Calculations on the reaction La-O + CH3OH → La-OCH3 + H-O of one molecule with one La-O bond in glassy La₂Si₂O₇ (at one 2.74 Å bond picked as typical, with the attacked La bonded to 7 O, and the leaving O to 4 La at angles of 94°, 105° and 133° to the bond, at the transition state) with r2SCAN+rVV10 (remark: a learned potential made the glass; other bonds change too) yield a Bader effective charge of the La being attacked of 2.19 e, a Bader charge of the leaving oxygen of -1.33 e, a Bader charge on the O atom of the molecule of -1.28 e and a transferred-H Bader charge of 0.67 e.
With r2SCAN+rVV10, we obtain for the reaction La-O + HBr → La-Br + H-O of one molecule with one La-O bond in amorphous La2O3 (at one 2.48 Å bond picked as typical, with the attacked La bonded to 7 O, and the leaving O to 4 La at angles of 93°, 98° and 103° to the bond, in the product) (remark: a learned potential made the glass; other bonds change too; the molecule falls apart with no barrier; the attacked bond doesn't fully break) a Bader effective charge of the La being attacked of 2.03 e, a Bader charge of the leaving oxygen of -1.32 e, a Bader charge on the Br atom of the molecule of -0.72 e and a transferred-H Bader charge of 0.56 e.
Calculations on the reaction La-O + HCl → La-Cl + H-O of one molecule with one La-O bond in glassy La₂Hf₂O₇ (at one 2.55 Å bond picked as typical, with the attacked La bonded to 8 O, and the leaving O to 1 Hf and 3 La at angles of 101°, 111° and 115° to the bond, in the product) with r2SCAN+rVV10 (remark: a learned potential made the glass; other bonds change too; the molecule falls apart with no barrier; the attacked bond doesn't fully break) yield a Bader effective charge of the La being attacked of 2.18 e, a Bader charge of the leaving oxygen of -1.37 e, a Bader charge on the Cl atom of the molecule of -0.77 e and a transferred-H Bader charge of 0.61 e.